DFT results

| Formula | Space group | System | Theory | Calculated lowest direct band-gap energy E_dir [eV] |
|---|---|---|---|---|
| ZrMo2Se8 | P-3m1, No. 164 | - | MS1 | 0.477 |
| Pb2ZnSe3 | Cc, No. 9 | using the Cd2ZnSe3 cell parameters | DD-PBE0 | 1.297 |